{"compound": "α-cristobalite SiO2(101) with 4.9 single silanols per nm²", "system": "band of the bend of OH bonded to Ru and Si (one mode per cell) at the reacting site before the step O-Ru(EtCp)* + N2H4 → O-Ru(NHNH2)* + EtCpH (earlier: Ru(EtCp)(dmpd) binds at O-H and loses dmpd as Hdmpd; dmpd = 2,4-dimethylpentadienyl), 1.6 nm² cell", "method": "DFT (PBEsol)", "remark": "not checked against measurements; another conformer than in r2SCAN+rVV10; rough, from few k-points", "per-cell infrared absorption intensity summed over x and y in the surface plane [km/mol]": 95}